crystal  symmetry  case  functional  calculated direct band gap [eV]
LaLuY₂O₆  Pm, #6  -2% uniaxial strain along [010]  WC  3.772
KInP₂S₇  C2, #5  -  DFT-PBE  2.151